Q: What does DFT-r2SCAN give for cubic BiNi2O4 (space group No. 227)?
A: The net magnetization is 0.44 μ_B/atom.

Q: What does DFT-r2SCAN give for monoclinic OsSbS (space group No. 14) (300 K)?
A: The third-order force as a percentage of the second-order force for classical thermal displacements is 11, the 4ph percentage of the scattering rate of heat-carrying modes is 3 and the Wigner coherence term as a percentage of total κ_L is 0.00.